Calculated properties

[r²SCAN+rVV10] amorphous SiO2 with 4.1 OH per nm², band of the O-H stretch of weakly hydrogen-bonded OH bonded to Si (one mode per cell) at the reacting site after the step O-H* + SiH3(NiPr2) → O-SiH3* + HNiPr2, 1.5 nm² cell (remark: such values missed their lab check in r2SCAN+rVV10; one small patch, and a learned potential made the glass; the product may have lower forms; rough for a hydrogen-bonded group): anharmonic frequency (Morse estimate) = 3553 cm⁻¹
[r²SCAN+rVV10] β-Si3N4(0001) with 6.0 NH2/nm² and 6.0 NH/nm², band of the N-H stretch of weakly hydrogen-bonded NH bonded to two Si (one mode per cell) at the reacting site after the step N-H* + SiCl4 → N-SiCl3* + HCl, 1.5 nm² cell (remark: such values missed their lab check in r2SCAN+rVV10; the product may have lower forms; rough for a hydrogen-bonded group): anharmonic frequency (Morse estimate) = 3318 cm⁻¹